Simulation summary

## HfO2, recoiling Hf atom, monoclinic baddeleyite structure, axes a < b < c, β = 99°, bonded to 7 O, 192-atom cell at 0 K, kicked along [0.39 -0.19 -1], 57° from pointing at a bonded neighbour, on a line that passes 1.2 Å from the O atom 3.5 Å ahead, one trajectory after a recoil of 42.8 eV
r2SCAN molecular dynamics results
number of surviving Hf vacancies: 0.00
number of surviving O vacancies: 0.00
number of displaced atoms remaining (interstitial, off-site or antisite): 1
number of replacement atoms (excluding antisites): 0.00
final PKA displacement: 0.0 Å